Formula  Symmetry  Case  Functional  ΔE vs. the undeformed cell [meV atom⁻¹]  Uniaxial stress (tension positive) [GPa]
Ge5Si3  P3m1  -1.2% uniaxial strain along [0001]  r²SCAN  1.879  -2.244